Simulation summary

| Compound | Case | Theory | Result |
|---|---|---|---|
| AlAs | substitutional Si impurity at the Al site, charge +1 | DFT-HSE06 | d_Si–As (4 nearest As) 2.39 Å; force constant k of the Si–As stretch (4 nearest As atoms) 6.6 eV/Å² |
| InAs | substitutional Si impurity at the In site, charge +1 | DFT-r2SCAN | d_Si–As (4 nearest As) 2.42 Å |